{"compound": "Ti9In2Ga", "space_group": "P4/mmm", "method": "r2SCAN", "ρλ product along the least favorable axis [×10⁻¹⁶ Ω m²]": 24.1, "current spin polarization [%]": 13}
{"compound": "Zr3Fe8Co", "space_group": "R3m", "method": "r2SCAN", "closest Fe–Fe contact distance [angstrom]": 2.44, "nearest-neighbour Zr–Fe distance [angstrom]": 2.79, "nearest-neighbour Fe–Co distance [angstrom]": 2.82}
{"compound": "Y3Rh5B2", "space_group": "P4/mbm", "method": "r2SCAN", "plasma frequency [eV]": 4.10, "Fermi-surface rms average of vF [×10⁵ m/s]": 5.42, "ρ0λ product [×10⁻¹⁶ Ω m²]": 16.7, "minimum plasma frequency [eV]": 3.39, "highest plasma frequency ωp in any direction [eV]": 5.23, "product of bulk resistivity and mean free path (ρ0λ) along the optimal axis [×10⁻¹⁶ Ω m²]": 10.5}
{"compound": "Sc3Au2Zn4", "space_group": "C2/m", "method": "r2SCAN", "closest Zn–Zn contact distance [angstrom]": 2.46, "nearest-neighbour Au–Zn distance [angstrom]": 2.57, "nearest-neighbour Sc–Zn distance [angstrom]": 2.95, "nearest-neighbour Sc–Au distance [angstrom]": 2.96}